According to HISS, interstitial H near the interface of amorphous Al2O3 on ZnO(11-20) (1.9 Å inside a-Al<sub>2</sub>O<sub>3</sub> from interface 1, coordinated by 1 O (q = +1) or 1 Al (q = -1)) (remark: one site in one model; one charge is only metastable; the same calculation in HSE06 missed its lab check) has an E<sub>t</sub> − E<sub>v</sub> (+1/0), ZnO of 6.11 eV and an E<sub>t</sub> − E<sub>v</sub> (+1/-1), ZnO of 4.16 eV.